Simulation summary

## Ti₂VSi₂ (P4/mbm, tetragonal)
vdW-DF2 results
theoretical band gap: 0.0 eV

## YCuP (I4₁md, tetragonal), (110) surface, 5.5 Å thick film
HSE06 results
theoretical smallest direct gap: 0.582 eV

## Hf3ZrCl8 (Cm)
DD-PBE0 results
theoretical band gap: 1.3 eV

## CaFe2Si2 (I4/mmm), neutral Si vacancy, 25-atom cell
PBEsol results
density of states within about 0.4 eV of the Fermi level: 0.841 states/eV per atom
spin polarisation near the Fermi level: -11.96 %
net spin moment of the cell: 5.582 μB
largest spin moment on one atom: 1.663 μB